Computed values

compound	space group	theory	Br–neighbour distance averaged over the 4 closest atoms [Å]
triclinic ordered LiCaBr2.5Cl0.5	P1	r2SCAN	2.845